DFT results

At the MACE-MPA-0 (machine-learned potential) level, ordered HgSe0.8Te0.2 (I-4m2, No. 119) (uniaxially strained by -1% along [001]) shows a strain energy of 0.183 meV/atom and a uniaxial tensile stress (negative in compression) of -0.179 GPa.